DFT results

Si2N2O on Si(001), Si dangling bond (backed by three Si, a centre of the Pb family) near the interface, 0.8 Å into the Si from interface 1, total charge 0, reaction: Si• + HF → Si-F + H by HISS (remark: one path at one site in one model; the released atom ends up bonded, not free; an end point may not be fully relaxed; not checked against measurements) → saddle-point energy relative to the neutral dangling bond and HF at infinite separation 1.34 eV, formation energy of the final state from the neutral dangling bond and gas-phase HF -0.78 eV, ΔE_rxn (separated reactants → separated products) 0.47 eV
alpha-quartz SiO2, Pt_i, net spin 1 μB at charge +1 and 0 μB at charge 0 by HISS (remark: such values missed their lab check) → emission FWHM at 0 K for electron capture in charge state +1 0.53 eV, full width at half maximum of the emission band at 0 K for hole capture at charge 0 0.55 eV
isolated Ru adatom on W(110) with 25% Bi in the top layer by r2SCAN+rVV10 (remark: this method missed its lab check on metal adatoms; the added element's arrangement is assumed; one such structure, met by chance) → E_ad from the free atom, after surface incorporation or rearrangement -8.452 eV
isolated In⁰–Hg⁰ atom pair, lowest electronic state found, relative to the separate atoms by scalar-relativistic LDA (remark: not checked against measurements) → V(r = 0.9 Å) 511.1 eV, V(r = 1 Å) 325.9 eV, V(r = 1.1 Å) 211.6 eV, V(r = 1.2 Å) 139.3 eV, V(r = 1.3 Å) 90.87 eV, V(r = 1.4 Å) 59.46 eV
H-capped silicon (100)-(2×1) surface, one H on each atom of the dimers, reaction Si-H* + MoCp2H2 → Si-MoH2(C5H5)* + CpH (MoCp2H2 = bis(cyclopentadienyl)dihydridomolybdenum), 1.18 nm² cell, gas at 10 Pa by transition-state theory on rev-vdW-DF2//r2SCAN+rVV10 (remark: this method missed its lab check on sticking probabilities; a higher saddle may lie on the way; a lower path may exist; an upper limit; with estimated vibrations) → log10(net TOF / s⁻¹) at 150 °C, without competing reactions -12.1, log10(net TOF / s⁻¹) at 250 °C, without competing reactions -9.8, log10(net TOF / s⁻¹) at 350 °C, without competing reactions -8.3, log10(net TOF / s⁻¹) at 450 °C, without competing reactions -7.1
an As dangling bond (backed by one As, one Ga and one In) with added OH near the interface of Al2O3 on As-terminated In0.5Ga0.5As(001), 0.9 Å into the In0.5Ga0.5As from interface 1, the upper As-terminated (001) face of In0.5Ga0.5As against Al2O3 by HSE06 (remark: one site in one model; the passivant doesn't stay bonded at the defect; the defect moves or rebonds away from this site) → net spin magnetic moment in charge state -1 1 μB, Hirshfeld spin population of the most spin-polarized atom, As, charge state -1 0.55 μB
splitting of IrH(CO)3* into co-products IrH(CO)2* and CO* on the (111) face of iridium by RPBE//rev-vdW-DF2 (remark: this method puts whole depositions too far uphill) → reaction energy E_rxn, non-interacting separate adsorbates -0.57 eV
InGaZnO4 (R3m) with Se on 2.78% of the O sites (1.4×10²¹ cm⁻³), crystal with Ga and Zn in separate layers, periodic array of neutral dopants, site beside 1 Ga and 3 Zn, at the undoped r2SCAN lattice, site symmetry m, no spin-orbit coupling by HSE06 on r2SCAN geometries (remark: not checked against measurements; another form is close in energy, and other methods may prefer it; the valence band edge is ill-defined) → computed mean energy of the Se p level in the gap (above the valence band edge) 0.64 eV, computed bottom of the Se p level in the gap (above the valence band edge) 0.53 eV, computed top of the Se p level in the gap (above the valence band edge) 0.76 eV, occupancy of the Se p level in the band gap 100 %, share on Se of the Se p level in the gap 37 %
OH-terminated m-HfO2(-111) (terminal OH: 2.3 nm⁻², bridging OH: 2.3 nm⁻²), surface O atom (bonded to 3 Hf, and to Si of the adsorbate; 0.9 Å below the adsorbate-free surface's top heavy atom) beside intact adsorbed SiPh(OMe)3, coverage 0.76 per nm² by r2SCAN ΔSCF on r2SCAN+rVV10 geometries (remark: its lab check passed, but had no case like this) → O 1s core ionization energy (relative to the vacuum level of the surface with no adsorbate, calibrated using one experimental peak) 535.65 eV, oxygen 1s core-electron binding energy shift (ΔCEBE) from the same level in the substrate 0.44 eV, initial-state contribution to the O 1s core-level shift relative to the substrate peak 0.31 eV, final-state relaxation term in BE(O 1s) − BE(substrate O 1s) 0.13 eV
clean C54-type TiSi2(001) in comparison with amorphous SiO2 at a surface OH concentration of 4.1 per nm², initial uptake of dicarbonyl(cyclopentadienyl)(ethyl)ruthenium with no inhibitor, precursor at 10 Pa by transition-state theory on optB88-vdW//r2SCAN+rVV10 (no better than guessing on published processes) (remark: r2SCAN+rVV10 missed its lab check on sticking probabilities; first steps on ideal surfaces, not a film's selectivity; one patch of a glass that a learned potential made; the slab has a lower form; this approach missed its lab check on selectivity; uptake on SiO2 is rough; uptake on TiSi2(001) may be too high) → orders of magnitude in uptake-rate ratio, TiSi2(001) over SiO2, at 150 °C 3.1, orders of magnitude in uptake-rate ratio, TiSi2(001) over SiO2, at 250 °C 3.5, orders of magnitude in uptake-rate ratio, TiSi2(001) over SiO2, at 350 °C 3.8
clean InAs(110) surface, reaction Mg (adatom) + In (top layer) → Mg (top layer) + In (adatom) (an adatom's exchange into the top layer), 1.57 nm² cell by transition-state theory on rev-vdW-DF2//r2SCAN+rVV10 (remark: not checked against measurements) → log10 of the rate constant in s⁻¹ at 400 °C 6.0, log10 of the rate constant in s⁻¹ at 550 °C 7.2, log10 of the rate constant in s⁻¹ at 700 °C 8.1
CoSi2 (Fm-3m), fluorite-type structure, in tension along [210], other stresses relaxed by r2SCAN → lowest phonon frequency at 7.5% tensile strain (small-supercell wavevectors, translational modes excluded, negative if imaginary) 2.02 THz, lowest phonon frequency at 10% tensile strain (small-supercell wavevectors, translational modes excluded, negative if imaginary) 1.03 THz
amorphous In-Ga-Zn oxide (In:Ga:Zn = 2:1:1), O atom (bonded to 1 In, 1 Ga and 1 Zn; 3.40 Å from the defect) at interstitial H (charge -1; as H on metal; nearest metals Zn at 1.6 Å, In at 2.0 Å, In at 2.4 Å, Zn at 2.8 Å and Ga at 3.7 Å) by HSE06 on r2SCAN geometries (remark: such values missed their lab check; a learned potential made the glass; usually not the lowest form at this charge; includes a lasting rearrangement of the glass) → ¹⁷O quadrupole coupling constant (C_Q) 6.43 MHz
orthorhombic antipolar Hf0.5Zr0.5O2 (space group No. 61, Pbca) containing indium on 6.25% and tantalum on 6.25% of its cation sites, stress-free, one quasi-random Hf14Zr14In2Ta2O64 cell by PBEsol (remark: not checked against measurements) → relative energy with respect to the ferroelectric Pca2_1 phase -12.2 meV per formula unit
CuAl2 (I4/mcm), disorder due to antisite defects, long-range order parameter 0.89, where 1 is ordered and 0 random by PBEsol → minimum Cu–Cu nearest-neighbor distance 2.37 Å, minimum Cu–Al nearest-neighbor distance 2.36 Å, minimum Al–Al nearest-neighbor distance 2.63 Å
regular Si-N bond near the interface of Si3N4 on Si(001), 0.5 Å into the Si from interface 1, total charge 0, reaction: Si-N + H2 → Si-H + H-N by r2SCAN + transition-state theory with a kT/h prefactor (remark: one path at one site in one model; not checked against measurements) → log10 of the ZPE-corrected forward rate constant in s⁻¹ at 125 °C -5.5, log10 of the ZPE-corrected forward rate constant in s⁻¹ at 400 °C 2.3, common logarithm of the zero-point-corrected back-reaction rate in s⁻¹ at 125 °C -4.2, common logarithm of the zero-point-corrected back-reaction rate in s⁻¹ at 400 °C 3.0
SiO2 on the polar planes of SiC (4H polytype, model 3), Si atom (bonded to 4 C at 1.83 to 1.89 Å; 1.8 Å from the defect's centre; 1.4 Å into the 4H-SiC from the interface at the C face (000-1) of 4H-SiC) at a C dangling bond (backed by three Si) (charge 0; spin moment 1 μB; 1.0 Å into the 4H-SiC from the interface at the C face (000-1) of 4H-SiC) in a stack by PBEsol ΔSCF on HSE06 geometries (remark: atoms' shifts narrowly missed their lab check; one small model of the interface; the mean of any spin-split line; the frozen core made Si's shifts 12% too large in test molecules) → Si 2p core-level shift relative to the same atom in the defect-free structure -0.13 eV
amorphous InZnO_x (In/Zn = 5/1), O atom (neighbours In at 2.04 Å (which has 5 O), In at 2.05 Å (5 O), In at 2.09 Å (4 O); 2.63 Å from the defect) at interstitial H (charge -1; as H on metal; nearest metals In at 1.9 Å, In at 2.3 Å, Zn at 2.6 Å, Zn at 2.9 Å and In at 3.2 Å) by r2SCAN (remark: such values missed their lab check; a learned potential made the glass; usually not the lowest form at this charge) → ¹⁷O quadrupole coupling constant (C_Q) 5.05 MHz, electric field gradient asymmetry parameter 0.18
amorphous phase of In-Ga-Zn-O with 1:3:6 cation stoichiometry, O atom (bonded to 1 In, 1 Ga and 2 Zn; 3.84 Å from the defect) at interstitial H (charge -1; as a hydroxyl; nearest metals Zn at 2.5 Å, Zn at 2.6 Å, Zn at 2.7 Å, Ga at 2.8 Å and Ga at 2.8 Å) by r2SCAN (remark: such values missed their lab check; a learned potential made the glass; metals trap two of the electrons, and in HSE06 such forms are almost never as stable as charge +1; the sign means little, as η is near 1) → ¹⁷O quadrupole coupling constant (C_Q) -3.47 MHz, electric field gradient asymmetry parameter 0.96
ZrO2 in the polar orthorhombic Pca2_1 structure with Gd replacing 6.25% and Ce replacing 3.12% of the cations, charge-balanced by vacancies on 1.56% of the O sites, stress-free, one quasi-random Zr29Gd2CeO63 cell by LDA (remark: not checked against measurements) → lattice parameter a 5.228 Å, cell parameter b 5.049 Å, lattice constant c 5.076 Å
β-Si3N4(0001) (6.0 NH2/nm², 6.0 NH/nm²), F atom (in F5Mo; bonded to Mo; F-Mo 1.91 Å) of the adsorbed product of the step N-H* + MoF6 → N-MoF5* + HF, coverage 0.67 per nm² by r2SCAN ΔSCF on r2SCAN+rVV10 geometries (remark: its lab check passed, but had no case like this; the product may have lower forms; less sure, as electrons probably drifted into a level that the hole pulls down) → F 1s core ionization energy (relative to the vacuum level of the surface with no adsorbate, calibrated using one experimental peak) 686.77 eV
Cu2O(100) surface bearing 5.6 bridging OH groups per nm², representing the native oxide of copper, reaction H2 → H* + H*, 1.43 nm² cell by r2SCAN+rVV10 → H–O separation at the saddle point for the bond that forms 1.11 Å, H–Cu separation at the saddle point for the bond that forms 1.53 Å, transition-state distance of the cleaved H-H bond 1.19 Å, lower bound on ν_imag of the transition state 209 cm^-1
RuH(PF2)2(ads) on Ru(0001) by RPBE//rev-vdW-DF2 (remark: the same calculation in rev-vdW-DF2 missed its lab check; some starts fell apart, so it may be short-lived) → energy of formation from Ru(s), HF(g), PH3(g) and H2(g) -3.18 eV
the reaction SiF4* → SiF3* + F* on Si-terminated tetragonal MoSi2(112) precovered with 14.5 F per nm², 1.24 nm² cell by optB88-vdW//rev-vdW-DF2 (remark: the same calculation in rev-vdW-DF2 missed its lab check on clean surfaces' barriers; the surface itself rearranges; the layer rearranges into a lower form than its reference; the layer has a lower arrangement that the search missed; counts from the reactant's rearranged layer; the top may be too high, as its layer is in a higher form than the reactant's; may include a further rebuilding of the surface; only an estimate, as no saddle converged) → activation energy from the adsorbed reactant 3.34 eV
bare (110) face of molybdenum, full inhibitor layer of trimethoxy(phenyl)silane (bound by SiPh(OMe)3 → SiC9H13O3* + ½ H2), 1.54 nm² cell, 1.3 molecules per nm² by optB88-vdW//r2SCAN+rVV10 (remark: r2SCAN+rVV10 missed its lab check on layers' densities and losses) → average ΔE of reaction per molecule -3.48 eV, reaction energy of re-inserting the least stable molecule into the layer -3.36 eV
the gas-phase oxidative addition CuI + HCl → CuHClI by ωB97X-D3(BJ) → ΔS‡(298 K, 1 bar) from separated reactants on the triplet surface -101.4 J/(mol K), vibrational zero-point energy of the triplet transition state relative to that of the isolated reactants -5.6 kJ mol⁻¹
LaF3(0001), ligand transfer F* + In(CH3)3 → CH3* + InF(CH3)2, which hands CH3 to a top La atom (originally bonded to 9 F), 1.33 nm² cell by HSE06-D3(BJ)//r2SCAN+rVV10 (remark: r2SCAN+rVV10 missed its lab check on barriers; no saddle was found) → barrier height measured from the adsorbed state 2.79 eV
amorphous MoO3 with 4.1 OH per nm² (a model of molybdenum's native oxide), reaction C2H5O* → C2H4O + H* at a full inhibitor layer of ethanol (bound by EtOH + OH* → C2H5O* + H2O; 3.4 per nm²), 1.46 nm² cell by optB88-vdW//r2SCAN+rVV10 (remark: r2SCAN+rVV10 missed its lab check on layers' densities and losses; one patch of a glass that a learned potential made) → E_rxn, separated final state 1.59 eV
Ru(0001)/w-AlN(0001)/Ru(0001) junction in short circuit, 12 cation planes thick, hcp Ru strained to fit the film, abrupt single-domain model by LDA on r2SCAN+rVV10 geometries (remark: the same calculation in HSE06 missed its lab check; sensitive to the k-mesh) → φ_Bn at the interface where P points from the electrode into the film 2.63 eV, electron injection barrier at the electrode to which the polarization points 2.80 eV, Schottky barrier for holes Φ_Bp (P away from the contact) 1.70 eV, depth of the valence-band maximum below the electrode Fermi level (P toward the interface) 1.53 eV
YRh3B2 (P6/mmm), r2SCAN structure by r2SCAN + Boltzmann transport with a constant mean free path (remark: this method missed its lab check; a component's sign depends on the scattering that is assumed; the bands' parts of the mean Hall coefficient nearly cancel, so unequal scattering could change even its sign; so anisotropic that a polycrystal's value can lie far from the mean) → initial slope dρ_H/dB of the ordinary Hall resistivity for B ∥ a at 295 K (negative if electron-like) 1.32 ×10⁻¹⁰ m³/C, ordinary Hall coefficient R_0 in the low-field limit (T = 295 K, H ∥ c, negative for electrons) 0.221 ×10⁻¹⁰ m³/C, directional mean of the ordinary Hall coefficient for ω_cτ ≪ 1 at 295 K (R_H < 0 for electrons) 0.952 ×10⁻¹⁰ m³/C
amorphous InGaZnO4 (cooled at 270 K/ps), Zn atom (bonded to 4 O at 1.99 to 2.05 Å), defect-free, quenched sample 4 by LAK on r2SCAN geometries (remark: such values missed their lab check; a learned potential made the glass) → ⁶⁷Zn C_Q 23.3 MHz
4H-SiC (P63mc), B on Si's site next to interstitial F, 4H polytype, charge 0, on the Si site with 4 C at 1.89 to 1.90 Å, atom: B with 1 F at 1.52 Å and 3 C at 1.67 to 1.72 Å, part of the defect by PBEsol ΔSCF on r2SCAN geometries (remark: such values missed their lab check, which had only other elements) → B 1s core-level binding energy shift relative to substitutional B on the Si site in charge state -1 1.48 eV